Simulation summary

Task: estimate the r2SCAN result for TaNi5Pt6 (No. 65).
Answer: D(E_F) 0.78 per eV per atom

Q: What does r2SCAN give for AgCrIO6 (No. 163)?
A: The D(E_F) is 0.25 per eV per atom.

Task: estimate the r2SCAN result for Mg2RhIn (P4/mmm).
Answer: D(E_F) 0.31 per eV per atom

Task: estimate the r2SCAN result for Ba6Cd2In (No. 69).
Answer: D(E_F) 0.83 per eV per atom

Q: What does r2SCAN give for HfTiFe (No. 74)?
A: The D(E_F) is 0.47 per eV per atom.

Task: estimate the r2SCAN result for RuZn5 (No. 71).
Answer: D(E_F) 0.31 per eV per atom

Q: What does r2SCAN give for Ni5RuPt4 (P4/mmm)?
A: The D(E_F) is 0.95 per eV per atom.

Q: What does r2SCAN give for NiPtSn2 (No. 164)?
A: The D(E_F) is 0.41 per eV per atom.

Q: What does r2SCAN give for VGa (P21/m)?
A: The D(E_F) is 0.14 per eV per atom.

Task: estimate the r2SCAN result for La12Fe6Sb (No. 204).
Answer: D(E_F) 0.97 per eV per atom

Q: What does r2SCAN give for Ca5Ga5Sn (P-6m2)?
A: The D(E_F) is 0.35 per eV per atom.

Task: estimate the r2SCAN result for ScMn2Pd9 (No. 123).
Answer: D(E_F) 0.71 per eV per atom

Task: estimate the r2SCAN result for CaMgSn (P-62m).
Answer: D(E_F) 0.005 per eV per atom

Task: estimate the r2SCAN result for V11Al (Immm).
Answer: D(E_F) 1.25 per eV per atom

Task: estimate the r2SCAN result for LaRh3 (No. 166).
Answer: D(E_F) 0.99 per eV per atom

Task: estimate the r2SCAN result for CaPtAu3 (No. 63).
Answer: D(E_F) 0.35 per eV per atom